r²SCAN+rVV10 gives the reaction Si-CH3 + H2S → Si-SH + CH4 of one molecule with one Si-CH3 bond in a-SiCN:H (39 at.% H, Si36N22C28H54) (at one 1.87 Å bond picked for a low product, with the attacked Si bonded to 2 N and 2 C, and the leaving C to 3 H and 1 Si at angles of 109°, 110° and 114° to the bond, with the molecule beside it, before it reacts) (remark: the glass is a bond-switching model) a d(Si–C) between the attacked and leaving atoms of 1.88 Å, a separation between the Si under attack and the incoming molecule's S of 4.86 Å, a r(S_mol···H_transferred) of 1.34 Å and an interatomic distance between the departing C and the migrating H of 2.76 Å.
RPBE//rev-vdW-DF2 gives the reaction cyclo[CH(SiH2)CHCHCHCH]* → (Cp)* + SiH2* on Si-terminated TaSi2(10-12) (remark: not checked against measurements) a reaction energy E_rxn, non-interacting separate adsorbates of 0.14 eV.
HSE06 + Boltzmann transport with a constant relaxation time predicts that Cu4SrAs2 [R-3m] (r2SCAN-optimized geometry) (remark: the same calculation in r2SCAN missed its lab check on Hall coefficients for a constant mean free path) has a normal Hall coefficient at 295 K (low field along a, negative for n-type conduction) of -14.5 ×10⁻¹⁰ m³/C, a R_H (ordinary, B → 0, B ∥ c, T = 295 K, negative if electron-like) of 36.6 ×10⁻¹⁰ m³/C and a direction-averaged ordinary low-field Hall coefficient R_H at 295 K (negative for electrons) of 2.55 ×10⁻¹⁰ m³/C.
rev-vdW-DF2 gives splitting of chemisorbed SiFI into adsorbed SiI and a fluorine adatom on Si-terminated C54-type TiSi2(111) (remark: not checked against measurements) a reaction energy E_rxn, non-interacting separate adsorbates of 0.22 eV.
LDA gives layered hexagonal GaN alloyed with Ca and Si (8.33% and 8.33% of the cation sublattice, respectively), flat layers imposed (relaxed lattice parameters and positions (zero stress), one Ga40Ca4Si4N48 SQS, no configurational averaging) (remark: not checked against measurements) a ΔE relative to wurtzite of 409.2 meV per formula unit.
PBEsol ΔSCF on r²SCAN+rVV10 geometries gives a Cl atom (bonded to Zr, and to Ti of the surface; one of 4 alike) of intact adsorbed ZrCl4 on clean TiN(100) slab (adsorption density 0.86 nm⁻²) (remark: not checked against measurements) a ΔBE(Cl 2p3/2) vs. Cl bonded to Zr in ZrCl4(g) (adsorbate-free surface work function Φ added) of -3.72 eV.
optB88-vdW//rev-vdW-DF2 gives C2 on the Al/Co-terminated (110) surface of CoAl (remark: the same calculation in rev-vdW-DF2 missed its lab check; the program warned about an electronic state) a ΔE_f [CH4(g)/H2(g) reference] of 3.41 eV.
RPBE//rev-vdW-DF2 gives AlCpI2 adsorbed on Al/Sc-terminated Al3Sc(111) (remark: the same calculation in rev-vdW-DF2 missed its lab check on binding energies) a harmonic Gibbs free energy of adsorption at 10 Pa and 200 °C of 0.45 eV, a harmonic Gibbs free energy of adsorption at 10 Pa and 300 °C of 0.73 eV and a harmonic Gibbs free energy of adsorption at 10 Pa and 400 °C of 1.00 eV.
DD-r²SCAN predicts that H in an interstitial position in wurtzite aluminum nitride (N↑ − N↓ equivalent to 0 μB at q = +1 and 1 μB at q = 0, higher-lying local minimum at q = +1) (remark: one charge is never the lowest (negative U); one vibration describes it poorly; from an extrapolated curve; such values missed their lab check) has a dimensionless Huang–Rhys coupling constant S for the defect relaxing in charge state 0 from its charge +1 geometry of 36.
CCSD(T)//PBE0-D3(BJ) predicts that the gas-phase reaction ZrCl3(NiPr2) → ZrHCl3 + iPrN=CMe2 (remark: not checked against measurements; the saddle lies below the separated products) has a ΔH^‡(298 K), single step of 171.0 kJ mol⁻¹.
r²SCAN ΔSCF on r²SCAN+rVV10 geometries predicts that a C atom (in C2H5; bonded to 2 H and C, and to 2 Rh of the surface; one of 2 alike) of reacted GaEt3 (split into C2H5Ga (on Rh) and 2 × C2H5 (on Rh)) on bare Rh(111) (coverage 1.01 per nm²) (remark: not checked against measurements; other products may be lower) has a core-level C 1s binding-energy shift (relative to C bonded to 2 H, C and Ga in gaseous GaEt3, after adding the adsorbate-free surface's work function) of -0.46 eV, an initial-state part of the C 1s shift (relative to C bonded to 2 H, C and Ga in gaseous GaEt3, after adding the adsorbate-free surface's work function) of 2.53 eV and a final-state (screening) part of the C 1s shift (relative to C bonded to 2 H, C and Ga in gaseous GaEt3, after adding the adsorbate-free surface's work function) of -2.99 eV.
harmonic transition-state theory on r²SCAN+rVV10//rev-vdW-DF2 predicts that the reaction Mo(C6H6)2* → Mo(cyclo[CCHCHCHCHCH])(C6H6)* + H* on Mo(110) precovered with 9.1 NH per nm² (in-plane cell area 1.75 nm²) (remark: the same calculation in rev-vdW-DF2 missed its lab check on clean surfaces' barriers; the barrier may be too high, as the path starts above the reactants' lowest state; the layer rearranges into a higher form than its reference, and a lower one may exist; any barrier to entering the layer is left out; may be too fast, as any rise to the separated fragments isn't counted) has a log10 of the reactive sticking coefficient at 300 °C, neglecting site blocking by the layer of 0.0.
LC-ωPBE-D3(BJ)/SMD//B3LYP-D4 predicts that Si–N bond scission by NH4⁺/HF2⁻ in water for the Si(NH2)3-NH2 cluster model of silicon nitride (1 M pre-complexed etchant, +3 explicit H2O, associative route, alternative to the lowest route found) (remark: this method missed its lab check; ωB97M-V's Si-N barriers are far below those from measured etch rates) has a largest free energy barrier at 25 °C measured from the reactants or any preceding minimum of 31.0 kJ mol⁻¹.
HSE06 gives a Ge dangling bond (backed by two Si and one Ge) with added H near the interface of SiO2 on relaxed Si0.5Ge0.5(001) (1.4 Å deep in Si0.5Ge0.5, measured from interface 1) (remark: one site in one model; a lower structure may be missing; this method missed its lab check) a binding energy of H relative to a free H atom (positive if bound), charge state 0 before and after binding of 3.04 eV, an energy released on binding a free H atom when E_F lies at the top of the Si0.5Ge0.5 valence band of 3.01 eV, an E_b vs. free H atom (E_F = E_v + E_g/2 in Si0.5Ge0.5, > 0 if bound) of 3.04 eV and a H binding energy E_b (free-atom reference, positive if bound, E_F at the Si0.5Ge0.5 CBM) of 2.73 eV.
rev-vdW-DF2//r²SCAN+rVV10 predicts that the reaction 1/2 Cl2(g) → Cl(surface) on Ru(0001), with a quarter layer of O in hcp hollows (2×2), after adsorbing 7.9 Cl per nm² (1.01 nm² cell) (remark: r2SCAN+rVV10 missed its lab check) has an average reaction energy from zero to this coverage of -1.87 eV and an average reaction energy from 4.0 per nm² to this coverage of -1.63 eV.
HSE06-D3(BJ)//r²SCAN+rVV10 predicts that the reaction Al(CH3)3(g) → Al(CH3)2* + CH3* (dissociative adsorption; Al(CH3)2 goes to the P atom and CH3 to the In atom) at two bonded surface atoms (bare In and bare P) on InP(110) (clean surface) (in-plane supercell area of 1.47 nm²) (remark: its k-points omit Γ, so the gap may be too wide) has a calculated pre-reaction bandgap of the thin slab with surface states included of 2.37 eV, a position of the slab's highest filled level on the vacuum scale prior to the reaction step of -5.83 eV, a lowest unoccupied orbital energy of the unreacted slab on the vacuum scale of -3.46 eV, a calculated electronic gap of the thin slab model with its surface states in the TS structure of 2.43 eV and a calculated final-state thin-slab band gap (products adsorbed, surface states included) of 2.45 eV.
transition-state theory with Eckart tunneling on PW6B95-D3(BJ)//ωB97X-D3(BJ) predicts that the addition reaction MoOCl4 + BCl3 → Mo(BCl2O)Cl5 in the gas phase (remark: not checked against measurements; may be far slower at low pressure) has a log10 k_HPL at 100 °C (k in cm³/molecule/s) of -22.2, a log10 k_HPL at 200 °C (k in cm³/molecule/s) of -20.7, a log10 k_HPL at 300 °C (k in cm³/molecule/s) of -19.7 and a log10 k_HPL at 400 °C (k in cm³/molecule/s) of -18.9.
CCSD(T)//ωB97X-D3(BJ) predicts that the gas-phase dissociative ionization e⁻ + Zn(OMe) → Zn + OCH3⁺ (rearranged) + 2 e⁻ (remark: not checked against measurements) has a thermochemical threshold E_th(0 K) of 8.39 eV.
r²SCAN-D4/SMD//B3LYP-D4 predicts that the CH3C(O)OOH + GeHF2(SiH3) reaction yielding CH3COOH + GeF2(OH)(SiH3) in water (1 M undissociated species in pure water, implicit solvent only) (remark: checked against only a few measurements) has a ΔG at 25 °C of -374.9 kJ mol⁻¹.
r²SCAN predicts that a vacant Hf site in ordered Hf0.5Zr0.5O2 [Pc] (polar orthorhombic, layer-by-layer Hf/Zr ordering on (001), defect charge -4) has a mean Bader charge per atom for 2 Zr atoms lying 3.4 Å from the defect center of 2.65 e, a mean Bader charge per atom for 2 Hf atoms lying 3.5 Å from the defect center of 2.64 e, a net Bader charge of one oxygen atom located 3.6 Å from the centre of the defect of -1.33 e and a net Bader charge of one zirconium atom located 3.6 Å from the centre of the defect of 2.63 e.
CCSD(T)//ωB97X-D3(BJ) gives the gas-phase dissociative electron attachment e⁻ + SiF2(NHMe) → SiF(NHMe) + F⁻ (remark: not checked against measurements) a thermochemical threshold E_th(0 K) of 1.13 eV.
r²SCAN on r²SCAN+rVV10 geometries gives a C atom (in C7H9Ru; bonded to H, 2 C and Ru; one of 4 alike) of the adsorbed product of the step O-H* + Ru(EtCp)(dmpd) → O-Ru(EtCp)* + Hdmpd (dmpd = 2,4-dimethylpentadienyl) on (101) face of alpha-cristobalite SiO2 carrying 4.9 hydroxyls per square nanometre as single silanols (adsorption density 0.61 nm⁻²) (remark: the product may have lower forms) a Bader charge on C in the ground state of -0.08 e, a Q_Bader of C (final state, incl. core-hole charge) of -1.17 e, a Bader electrons gained by the adsorbate upon core-hole creation (overestimates the charge transfer) of 0.15 and an initial-state C 1s CLS range over like atoms (max − min) of 0.15 eV.
detailed balance with unit sticking on rev-vdW-DF2 gives Si3H8 adsorbate on NiSi2(111), Si-terminated (remark: this method missed its lab check on binding energies) a log10 of the rate constant for desorption in s⁻¹ at 200 °C of 11.4, a log10 of the rate constant for desorption in s⁻¹ at 300 °C of 12.2 and a log10 of the rate constant for desorption in s⁻¹ at 400 °C of 12.8.
r²SCAN + a Boltzmann size-effect model predicts that gamma-titanium aluminide [P4/mmm] (single-crystalline, (100) top surface, in-plane current with I ⟂ [010], specularity parameter p = 0 at all surfaces) (remark: not checked against measurements; its bulk resistivity comes from a calculation that missed its lab check) has a thin-film resistivity at 295 K and 5 nm thickness of 34.3 uOhm cm, a thin-film resistivity at 295 K and 10 nm thickness of 29.2 uOhm cm and a thin-film resistivity at 295 K and 20 nm thickness of 26.5 uOhm cm.